DFT results

Within r²SCAN+rVV10, behierite (TaBO₄) is found to have a shear modulus of elasticity of 174 GPa and an elastic modulus of 438 GPa.

LaPt₃Al₂ (P6/mmm, No. 191) was studied in r²SCAN, where its shear modulus of elasticity equals 80 GPa and its elastic modulus equals 207 GPa.

Within r²SCAN, Bi₇Ga₁₆CrS₃₂ (I4, No. 79) is found to have a shear modulus of elasticity of 21 GPa and an elastic modulus of 50 GPa.

Bi4Te3S3 (R3m) was studied in r²SCAN+rVV10, where its shear modulus of elasticity equals 20 GPa and its elastic modulus equals 49 GPa.

YMgAu (P6̄2m, No. 189) was studied in r²SCAN, where its shear modulus of elasticity equals 25 GPa and its elastic modulus equals 68 GPa.

GaSiO₃ (P3̄1m, No. 162) was studied in r²SCAN+rVV10, where its shear modulus of elasticity equals 79 GPa and its elastic modulus equals 203 GPa.

Within r²SCAN, Ba2U2O7 (Imma) is found to have a shear modulus of elasticity of 53 GPa and an elastic modulus of 138 GPa.

ThGaGe (I4₁md, No. 109) (spin-unpolarized) was studied in r²SCAN, where its shear modulus of elasticity equals 35.5 GPa and its elastic modulus equals 93.7 GPa.